First-principles data

Formula  Space group  Case  Theory  Theoretical VBM–CBM gap [eV]  observed
orthorhombic Ca2PN3  Cmce  -  DD-RSH-CAM  4.7  -
ZnAlSiN3  P21  -  HSE06  5.1  -
orthorhombic TlIn2O3(OH)3  Pmn2_1  -  HSE06+D3  2.7  -
HfRe2N6  Pbcn  -  r2SCAN+rVV10  1.4  -
tetragonal Fe4Pd4B  I4/mmm  -  r2SCAN  0.0  -
rhombohedral CoAl3O6  R3  -  HSE06  4.8  -
InAlO3  Pnma  -  HSE06  4.1  -
monoclinic In3O2(OH)4F  P2_1  -  HSE06+D3  3.1  -
monoclinic Lu2MoO6  C2/c  -  HSE06  3.2  -
monoclinic lithium metazirconate  C2/c  -  r2SCAN  4.8  -
CuMg14BS16  I-42m  -  r2SCANh  2.8  -
Y16In15AlO48  P-1  -  HSE06  4.4  -
orthorhombic BiInF6  Pmc2_1  -  HSE06  4.8  -
cubic Ag3TaS4  P-43m  -  r2SCAN  2.0  -
tetragonal Cd3GeTe4  I-42m  -  HSE06 with spin-orbit coupling  1.4  -
orthorhombic Al2Si34C35O  Fmm2  -  HSE06  2.1  -
monoclinic NiWTe4  P2_1/m  -  r2SCAN+rVV10  0.0  -
Hf2TlSi2Sb2  I4/mmm  -  r2SCAN  0.0  -
spinel-type dilithium molybdate  -  -  r2SCAN+U+rVV10  4.4  -
tetragonal Cs2WNIBr4  I4mm  -  HSE06  1.5  -
orthorhombic Ta2WO8  Cmcm  -  HSE06  3.2  -
rhombohedral ScRhO3  R3c  -  HSE06  3.1  -
monoclinic Tl11CuPa4F32  Cm  -  PBE0  4.1  -
rhombohedral Sr2Ca4OF10  R-3m  -  r2SCAN  5.3  -
rhombohedral CaLa2Te4  R-3m  -  HSE06  1.9  -
CuInSe2  P2/m  -  r2SCAN+rVV10  0.3  CuInSe2 (phase not stated): band gap 1.04 eV (bulk)
monoclinic HgZn6O7  P2_1  -  HSE06  1.7  -
orthorhombic Ba2FeS4  Pnma  -  HSE06  0.0  -
tetragonal RhTaO4  I4_1md  start: r²SCAN  GW (G0W0 from r2SCAN)  2.2  -
TlGaO3  Pnma  -  DD-RSH-CAM with spin-orbit coupling  2.1  -
orthorhombic SrZn2O3  Immm  -  HSE06  3.0  -
orthorhombic Bi4W3O15  Ima2  -  HSE06  3.3  -